At the DFT-PBEsol level, orthorhombic Nb₃Ti₂CN₄ in No. 71 shows a cell length a of 3.048 Å, a b lattice parameter of 4.321 Å, a c-axis lattice parameter of 15.40 Å, a calculated density of 7.245 g/cm³, a mean distance to the closest neighbouring atom of 2.147 Å and a shortest N–X distance (X in the first shell) of 2.141 Å.